First-principles data

NbW8 intermetallic [I4/mmm], (100)-oriented surface, 14.3 Å slab by GGA-PBEsol -> D(E) averaged from about 0.2 eV below to about 0.2 eV above EF 0.750 states/eV per atom
cubic La2O3, W on the La site (W(La)) (site 1 of 2), substitution level 1/16 by r²SCAN -> total spin magnetic moment of the cell 3 μB
RuSn2 intermetallic [I4/mcm], Fe on the Ru site (Fe(Ru)), 25% Fe doping by MS0 -> D(E) averaged from about 0.4 eV below to about 0.4 eV above EF 0.479 states/eV per atom, spin polarization around the Fermi energy -5.62 %, total spin magnetic moment of the cell 2.751 μB, maximum site-projected spin moment 2.550 μB
YSnSi [Fdd2] by HSE -> theoretical E_gap 0.00 eV